| compound | case | theory | remark | result |
|---|---|---|---|---|
| Σ57 (445)[1-10] symmetric tilt grain boundary in CsCl-type RhAl | - | r²SCAN | not checked against measurements; a lower structure may exist | work of separation per unit area 3.16 J/m² |
| CSL Σ5 symmetric tilt grain boundary on (210), tilt axis [001], in fcc Cu | - | PBEsol | not checked against measurements | work of separation per unit area 3.00 J/m² |
| 6.9 Si atoms per nm² between two CsCl-type NiAl(110) crystals | written bottom/top, parallel close-packed rows | r²SCAN | this method missed its lab check; an idealized interface; the parted faces rebuild; a lower structure may exist | minimum work of separation 3.30 J/m² |
| Σ9 (5 5 11)/(1 1 13)[1-10] asymmetric tilt grain boundary in diamond-cubic Si | - | r²SCAN | not checked against measurements; a lower structure may exist; may not be converged | work of separation per unit area 2.59 J/m² |